## δ-O3U
r2SCAN meta-GGA results
density ρ: 6.69 g cm⁻³
ΔE vs. competing phases: 19 meV atom⁻¹
cohesive energy (E_coh): 6.72 eV/atom
expt.: density = 6.69 g/cm³ (δ, cubic)